{"compound": "CsRbLi2Zn2O4", "space_group": "C222", "method": "SevenNet-l3i5+D3(BJ) (machine-learned potential)", "incompressibility [GPa]": 54}
{"compound": "Ag2CdO4", "space_group": "#88", "method": "DFT-PBEsol", "incompressibility [GPa]": 120}
{"compound": "Mg2CdZnS4", "space_group": "R3m", "method": "DFT-PBEsol", "incompressibility [GPa]": 84}
{"compound": "HgZn2SSe2", "space_group": "#44", "method": "PET-OMat-S+D3(BJ) (machine-learned potential)", "incompressibility [GPa]": 60}
{"compound": "Sb3Al2AsN2P2", "space_group": "Cm", "method": "PET-OMAD-S (machine-learned potential)", "incompressibility [GPa]": 33}
{"compound": "Ga2AlPAs2", "space_group": "Imm2", "method": "PET-OMAD-S (machine-learned potential)", "incompressibility [GPa]": 70}
{"compound": "Ti3WAl2", "space_group": "#164", "method": "EAM (force field)", "incompressibility [GPa]": 119}
{"compound": "ScSbO4", "space_group": "P21/c", "method": "PET-MAD-S 1.6+D3(BJ) (machine-learned potential)", "incompressibility [GPa]": 191}
{"compound": "Zr3CoNi2Al3", "space_group": "#189", "method": "DFT-PBEsol", "incompressibility [GPa]": 150}
{"compound": "CsBaSbBr6", "space_group": "#149", "method": "PET-OMAD-S (machine-learned potential)", "incompressibility [GPa]": 8}
{"compound": "La2NiInC", "space_group": "#123", "method": "PET-OMat-S (machine-learned potential)", "incompressibility [GPa]": 76}
{"compound": "TiMoSi2C4", "space_group": "#156", "method": "vdW-DF2", "incompressibility [GPa]": 170}
{"compound": "LiNbRhGa", "space_group": "#216", "method": "PET-OMat-S (machine-learned potential)", "incompressibility [GPa]": 146}
{"compound": "HgCd5S3Se3", "space_group": "P3m1", "method": "PET-OMat-S+D3(BJ) (machine-learned potential)", "incompressibility [GPa]": 53}
{"compound": "Ti4MoS5Se5", "space_group": "#156", "method": "rVV10", "incompressibility [GPa]": 42}
{"compound": "Ba4PCl5", "space_group": "#71", "method": "MACE-MPA-0 (machine-learned potential)", "incompressibility [GPa]": 25}